Computed values

Task: estimate the GGA-PBE result for Co3 Ge1 Si2 Ti3 [#174] (+2.4% uniaxial strain along [1-100]).
Answer: DOS near E_F (about ±0.2 eV) 0.823 states/eV per atom

Task: estimate the MS2 result for Be1 Cd2 S2 Se1 [#156] (remark: doubtful: it includes the strain energy of another functional's geometry).
Answer: ΔE_f -0.7 eV atom⁻¹

Task: estimate the LDA result for C1 Sn1 [#194] (remark: doubtful: the gap is so narrow that the bands may be crossed or inverted).
Answer: computed minimum direct energy gap 1.173 eV

Q: What does Stillinger-Weber (force field) give for a nanosheet of Mo1 S3 Se3 W2 (-1.2% uniaxial strain in its plane, at right angles to a shortest lattice vector)?
A: The strain energy E_s is 1.523 meV per atom and the in-plane uniaxial stress (+ tensile, − compressive) is -1.372 N/m.

Task: estimate the PET-OMat-S (machine-learned potential) result for Si4 V3 Zr1 [#25] (remark: doubtful: it relaxed to a cell whose proportions differ from the given one's by over 8%).
Answer: ΔE_f -0.3 eV atom⁻¹

Q: What does TPSS give for rock-salt ErP (remark: not the ground state)?
A: The total magnetic moment per atom is 1.4 μB per atom.

Q: What does GGA-PBE give for Cd3 Hg2 Te7 Zn2 [#160] (+1.5% biaxial strain in the (0001) plane)?
A: The volume per atom is 35 Å^3/atom.

Q: What does rVV10 give for Pb2Ge2Se3Te3 [Cm]?
A: The volume per atom is 30 Å^3/atom.

Q: What does PBE+D3(BJ) give for Mo2SSe2Te [Cm] (at 4 GPa)?
A: The volume per atom is 19 Å^3/atom.

Q: What does GGA-PBEsol give for Ga1 Te2 Tl1 [#140] (-1.5% uniaxial strain along [001]) (remark: without LO-TO splitting)?
A: The highest phonon wavenumber at q = 0 (without LO–TO splitting) is 223 cm-1.

Q: What does SCAN give for Al1 O3 Sc1 [#161] (-1% uniaxial strain along [1-100])?
A: The computed minimum direct energy gap is 5.413 eV.

Task: estimate the optB88-vdW result for Ca1 O9 Pb2 Zr3 [#99].
Answer: hole effective mass (harmonic mean over directions) 0.871 m_e